DFT results

| compound | system | functional | remark | result |
|---|---|---|---|---|
| extra O atom at an interstitial site near the amorphous Al₂O₃/amorphous InGaZnO₄ interface | a-Al₂O₃ side, 5.0 Å from interface 2, nearest neighbors 2 Al and 1 O (q = 0), 3 Al (q = -2) | TASK | one site in one model; not converged with the cell's size; the same calculation in HSE06 missed its lab check | effective correlation energy U (charge -1) -0.01 eV |
| nitrogen incorporated in place of oxygen in an amorphous oxide of In, Ga and Zn in the atomic ratio 2:1:2 | host O site with Zn/Ga/In/In neighbours originally at 1.88/2.07/2.16/2.34 Å | DFT (r2SCAN) | a learned potential made the glass; not checked against measurements, and a related check on crystals missed; a single hole may be bound too weakly; one site in one model | effective correlation energy U 0.08 eV |
| single oxygen vacancy near the interface between (100)-oriented orthorhombic Hf₀.₅Zr₀.₅O₂ and the amorphous SiO₂ beneath it | distance from interface 2 into o-Hf₀.₅Zr₀.₅O₂: 5.7 Å, site bonded to 2 hafnium and 1 zirconium atoms | HISS | one site in one model; the same calculation in HSE06 missed its lab check | effective correlation energy U (charge -1) -0.09 eV |
| interstitial O near the interface of HfO2/SiO2 on Si(110) | 0.7 Å into the amorphous SiO2 from interface 3, the second interface of SiO2 with HfO2, bonded to 1 Hf + 1 O at charge 0, bonded to 3 Hf at charge -2 | HISS | one site in one model; a lower state of another sort isn't counted; the defect moves or rebonds away from this site; its depth differs with its charge; the same calculation in HSE06 missed its lab check | effective correlation energy U (charge -1) -0.33 eV |
| O_i defect in amorphous In-Ga-Zn oxide, cation ratio In:Ga:Zn = 2:1:3 | at a site where it rests at charge 0 as a peroxide ion, with O bonded to Ga at 1.91 Å, In at 2.38 Å, and O bonded to Zn at 2.01 Å, Zn at 2.02 Å, Zn at 2.15 Å | DD-PBE0 | a learned potential made the glass; not checked against measurements, and a related check on crystals missed; a single hole may be bound too weakly; one site in one model; includes a lasting rearrangement of the glass | effective correlation energy U -1.28 eV |
| an interstitial O2 molecule in amorphous In-Zn oxide (In:Zn = 2:1) | at a site beside a void where it rests at charge 0 as a triplet O2 molecule, with O bonded to no metal, and O bonded to no metal | HISS | a learned potential made the glass; not checked against measurements, and a related check on crystals missed; one site in one model | effective correlation energy U 0.79 eV |
| oxygen interstitial in a-Ga₂O₃ | at the position where it settles into a peroxide moiety at charge 0, one O bridging Ga atoms at 1.95 and 2.01 Å, the other bridging Ga atoms at 2.02 and 2.13 Å | HISS | a learned potential made the glass; not checked against measurements, and a related check on crystals missed; a single hole may be bound too weakly; one site in one model | effective correlation energy U -0.87 eV |
| peroxide O-O dimer (self-trapped holes, defect charge +2) in amorphous In-Ga-O (1:2 In:Ga) | within a few Å of a VBM O site, initial bonds: O–Ga 1.84 Å, O–Ga 1.87 Å, O–Ga 1.89 Å | hybrid DFT (HSE06) | a learned potential made the glass; not checked against measurements, and a related check on crystals missed; a single hole may be bound too weakly; one site in one model | effective correlation energy U -1.00 eV |
| intact O₂ molecule in the interstitial space of amorphous In–Ga–Zn oxide (In/Ga/Zn = 1/3/6) | site beside a cavity, triplet O₂ when q = 0, no metal–O bond at either end | DD-PBE0 | a learned potential made the glass; not checked against measurements, and a related check on crystals missed; one site in one model | effective correlation energy U 0.03 eV |
| nitrogen vacancy near the interface of silicon (001) with Si₃N₄ | distance to interface 2 = 0.2 Å, in a-Si₃N₄, Si coordination number 3 | DFT (r2SCAN) | one site in one model; a nearby site is lower; a lower state of another sort isn't counted; the same calculation in HSE06 missed its lab check | effective correlation energy U (charge +2) -0.10 eV; effective correlation energy U (charge +1) 0.62 eV; effective correlation energy U (charge 0) 0.15 eV |
| N vacancy near the interface of a Si₃N₄ layer on the polar faces of Al₀.₂₅Ga₀.₇₅N | 2.3 Å into amorphous Si₃N₄ from interface 2 (N face, (0001̄), of Al₀.₂₅Ga₀.₇₅N), site bonded to 3 Si | HISS | one site in one model; a nearby site is lower; a lower state of another sort isn't counted; the defect moves or rebonds away from this site; not converged with the cell's size; the same calculation in HSE06 missed its lab check | effective correlation energy U (charge 0) -0.87 eV; effective correlation energy U (charge -1) 3.61 eV |
| nitrogen incorporated in place of oxygen in an amorphous oxide of In, Ga and Zn in the atomic ratio 1:3:2 | first coordination shell of the O site before defect formation: Ga 1.85 Å, In 2.06 Å, In 2.12 Å, Zn 2.47 Å | HISS | a learned potential made the glass; not checked against measurements, and a related check on crystals missed; a single hole may be bound too weakly; one site in one model | effective correlation energy U 1.17 eV |
| oxygen vacancy near the interface of silicon (111) with SiO₂ | distance to interface 2 = 2.5 Å, in a-SiO₂, Si coordination number 2 | TASK | one site in one model; a lower state of another sort isn't counted; the same calculation in HSE06 missed its lab check | effective correlation energy U (charge +1) -3.15 eV |
| N vacancy near the interface of a Si₃N₄ layer on the polar faces of GaN | 5.3 Å into amorphous Si₃N₄ from interface 2 (N face, (0001̄), of GaN), site bonded to 3 Si | hybrid DFT (HSE06) | one site in one model; includes a wider rearrangement of the stack; the defect moves or rebonds away from this site; not converged with the cell's size; this method missed its lab check | effective correlation energy U (charge +2) -0.88 eV |
| a Si dangling bond (backed by two Si and one Ge) near the interface of HfO2/SiO2 on Si0.75Ge0.25(001) strained to Si | 0.5 Å into the Si0.75Ge0.25 from interface 1, the upper (001) face of Si0.75Ge0.25 against SiO2 | HISS | one site in one model; the same calculation in HSE06 failed its lab check on Si and SiC | effective correlation energy U (charge 0) 0.94 eV |
| N_O in amorphous In-Ga oxide (In:Ga = 1:1) | O site, first shell in the undefected cell: 2 Ga at 1.82, 2.01 Å + 2 In at 2.16, 2.20 Å | DFT (r2SCAN) | a learned potential made the glass; not checked against measurements, and a related check on crystals missed; a single hole may be bound too weakly; one site in one model; includes a lasting rearrangement of the glass | effective correlation energy U -0.96 eV |
| O_i defect in amorphous In-Ga-Zn oxide, cation ratio In:Ga:Zn = 2:3:1 | peroxide site, bond lengths at q = 0: O(1)–Ga 1.94 Å, O(1)–In 2.12 Å, O(2)–Ga 2.00 Å, O(2)–In 2.61 Å | HSE06 (relaxed in HSE06) | a learned potential made the glass; not checked against measurements, and a related check on crystals missed; one site in one model; includes a lasting rearrangement of the glass | effective correlation energy U -0.45 eV |
| interstitial hydrogen near the interface between amorphous HfO₂ and monolayer MoS₂ | 0.3 Å into the monolayer MoS2 from interface 1, bonded to 1 O at charge +1, bonded to 1 Hf at charge -1 | r2SCAN+rVV10 | one site in one model; its depth differs with its charge; the same calculation in HSE06 missed its lab check | effective correlation energy U (charge 0) -2.65 eV |
| O_i defect in amorphous In-Ga-Zn oxide, cation ratio In:Ga:Zn = 10:1:1 | site hosting a peroxo group at defect charge 0, one O bound to two In (2.13, 2.20 Å) and the other to three In (2.14, 2.29, 2.47 Å) | DFT (r2SCAN) | a learned potential made the glass; not checked against measurements, and a related check on crystals missed; a single hole may be bound too weakly; one site in one model | effective correlation energy U 0.41 eV |
| H_i near the Al₂O₃/4H-SiC(0001) interface | 4.8 Å into the 4H-SiC from interface 2, the C face, (000-1), of 4H-SiC against Al2O3, bonded to 1 C + 1 Si at charge +1, bonded to 3 Si at charge -1 | HISS | one site in one model; the same calculation in HSE06 missed its lab check | effective correlation energy U (charge 0) -1.29 eV |
| N_O in amorphous In-Zn oxide (In:Zn = 5:1) | at an O site originally bonded to Zn at 2.04 Å, In at 2.27 Å, In at 2.32 Å, In at 2.43 Å, In at 2.53 Å | hybrid DFT (HSE06) | a learned potential made the glass; not checked against measurements, and a related check on crystals missed; a single hole may be bound too weakly; one site in one model | effective correlation energy U -0.26 eV |
| O_i close to the Si(001)–Si₄O₅N₂ boundary | 5.0 Å into the amorphous Si4O5N2 from interface 2, bonded to 1 N + 1 Si at charge 0, bonded to 2 Si at charge -2 | TASK | one site in one model; not converged with the cell's size; its depth differs with its charge; the same calculation in HSE06 missed its lab check | effective correlation energy U (charge -1) 0.00 eV |
| near-interface V_O in a Hf₀.₅Zr₀.₅O₂/SiO₂/Si(001) heterostructure | SiO₂ side of interface 1 between the upper Si(001) surface and amorphous SiO₂, depth 2.2 Å, site coordinated to 2 Si | hybrid DFT (HSE06) | one site in one model; not converged with the cell's size; this method missed its lab check | effective correlation energy U (charge +1) 0.08 eV |
| O-vacancy defect near the interface of an amorphous HfO₂ film on amorphous InGa₃Zn₂O₈ | at a depth of 1.4 Å in amorphous InGa₃Zn₂O₈ from interface 1, with 2 Ga and 1 Hf nearest neighbors | hybrid DFT (HSE06) | one site in one model; includes a wider rearrangement of the stack; not converged with the cell's size; a lower structure may be missing; this method missed its lab check | effective correlation energy U (charge +1) -2.12 eV |
| nitrogen incorporated in place of oxygen in an amorphous oxide of In, Ga and Zn in the atomic ratio 5:1:6 | O site, defect-free cell: d(O–Zn) = 1.99, 2.12 Å, d(O–In) = 2.05, 2.31 Å | hybrid DFT (HSE06) | a learned potential made the glass; not checked against measurements, and a related check on crystals missed; a single hole may be bound too weakly; one site in one model | effective correlation energy U 1.24 eV |
| interstitial O in non-crystalline Ga-Zn oxide of metal ratio Ga:Zn = 1:5 | at the position where it settles into a peroxide moiety at charge 0, one O bridging Zn atoms at 1.93 and 2.08 Å, the other bridging Zn atoms at 1.94 and 1.98 Å | HISS | a learned potential made the glass; not checked against measurements, and a related check on crystals missed; a single hole may be bound too weakly; one site in one model; includes a lasting rearrangement of the glass; a lower form of another sort isn't counted | effective correlation energy U -1.59 eV |
| extra H atom at an interstitial site near the amorphous SiO₂/amorphous InGaZnO₄ interface | distance to interface 1 = 1.0 Å, in a-InGaZnO₄, CN(O) = 1 at q = +1, CN(Ga) = 2 at q = -1 | hybrid DFT (HSE06) | one site in one model; this method missed its lab check | effective correlation energy U (charge 0) -4.19 eV |
| peroxo species hosting self-trapped holes (charge state +2) in amorphous In-Ga-Zn-O (cation composition 1:1:4) | within a few Å of a VBM O site, initial bonds: O–Zn 1.87 Å, O–Zn 1.94 Å, O–Zn 1.96 Å | hybrid DFT (HSE06) | a learned potential made the glass; not checked against measurements, and a related check on crystals missed; a single hole may be bound too weakly; one site in one model; a lower form of another sort isn't counted | effective correlation energy U -1.29 eV |
| As on Ga's site near the interface of Al2O3 on As-terminated In0.5Ga0.5As(001) | 2.2 Å into the In0.5Ga0.5As from interface 2, the lower As-terminated (001) face of In0.5Ga0.5As against Al2O3, at a site bonded to 4 As | HISS | one site in one model; includes a wider rearrangement of the stack; the same calculation in HSE06 missed its lab check | effective correlation energy U (charge +1) 0.13 eV |
| interstitial H near the Al₂O₃/Al₀.₂₅Ga₀.₇₅N(0001) interface | 5.0 Å from interface 1 into the amorphous Al₂O₃ layer, Ga-polar Al₀.₂₅Ga₀.₇₅N(0001) in contact with a-Al₂O₃, +1 charge state bonded to 1 O, -1 charge state bonded to 2 Al | HISS | one site in one model; the H stays a proton, with its electrons on the stack's own atoms; its depth differs with its charge; the same calculation in HSE06 missed its lab check | effective correlation energy U (charge 0) -3.49 eV |
| N_O in amorphous Ga-Zn oxide (Ga:Zn = 1:1) | on a threefold-coordinated O site with Ga neighbors at 1.88, 1.88 and 1.97 Å in the pristine host | hybrid DFT (HSE06) | a learned potential made the glass; not checked against measurements, and a related check on crystals missed; a single hole may be bound too weakly; one site in one model | effective correlation energy U 0.37 eV |
| interstitial O near the interface of amorphous Al2O3 on amorphous InGaZn4O7 | 2.5 Å into the amorphous InGaZn4O7 from interface 2, bonded to 3 In at charge 0, bonded to 3 In at charge -2 | DFT (r2SCAN) | one site in one model; includes a wider rearrangement of the stack; the defect moves or rebonds away from this site; not converged with the cell's size; the same calculation in HSE06 missed its lab check | effective correlation energy U (charge -1) -0.27 eV |